According to PBE+D4, the neutral Ga vacancy in trigonal GaIn₃Se₃S (P3m1) (32 atoms/cell) (remark: doubtful) has a net spin magnetization integrated over the cell of 0.958 Bohr magnetons. According to MACE-MPA-0 (machine-learned potential), monoclinic WMoHf₂O₁₀ (Pm) has an elastic Debye temperature θ_D of 196.7 K. At the r2SCAN+D3(BJ) level, monoclinic MoWS₂Se₂ (Pm) shows a ΔH_f of -0.85 eV per atom. According to HSE06+D3(BJ), a 2D sheet of Sn₃H (Br-terminated in place of the outermost H) has an E_vac − E_F of 6.02 eV. At the GGA-PBEsol level, a slab model of the (101̄0) surface of ZnTe (film thickness ~11 Å) shows a calculated bandgap of 1.67 eV. According to LDA, orthorhombic Sb₂Te₃ (Immm) has an average DOS within approximately ±0.2 eV of the Fermi level of 0.618 states/eV per atom. According to optB88-vdW, monoclinic Pt₂GeSi (P2₁/m) has an average DOS within approximately ±0.2 eV of the Fermi level of 0.248 states/eV per atom. At the vdW-DF-cx level, a sheet of WSTe (P63mc) (5 layers) shows a calculated bandgap of 0.00 eV. At the PW91 level, NaAg3Sb4Se7S (R3m) (remark: doubtful: it includes the strain energy of another functional's geometry) shows a ΔH_f of -0.29 eV per atom. At the PBE+D3(BJ) level, Ga replacing Sn in cubic SnSi₃C₄ (P4̄3m) (substituted fraction x = 1/8) shows a highest spin magnetic moment among all atomic sites of 0.080 Bohr magnetons. At the PET-MAD-S 1.6 (machine-learned potential) level, a neutral Cu interstitial in InGaNAs (P3m1) (36-atom cell, from the pure elements) shows a defect formation enthalpy ΔH_f of 1.58 eV. According to MACE-MPA-0 (machine-learned potential), orthorhombic Nb₃TaO₈ (Cmmm) has a mean atomic volume of 12.2 Å³/atom. At the optB88-vdW level, triclinic ZnHgCd₃Te₅ (P1) (remark: doubtful: it includes the strain energy of another functional's geometry) shows a mixing enthalpy with respect to Cm Cd₄ZnTe₅ and Cm Hg₄ZnTe₅ of 2.157 meV per atom. According to GGA-PBE, neutral Hf on the Ti site in orthorhombic TiHf₂CN₂ (Imm2) (30 atoms/cell) has an average DOS within approximately ±0.4 eV of the Fermi level of 0.292 states/eV per atom. At the GGA-PBE level, Sc substituting for Ga in InGaAl2O6 (R3) (1 in 4) shows a substitution energy of -4.00 eV. At the MACE-MPA-0 (machine-learned potential) level, the (100) surface of rammelsbergite (NiAs₂) (t_film = 4.7 Å) shows a specific surface energy of 1.16 J m-2.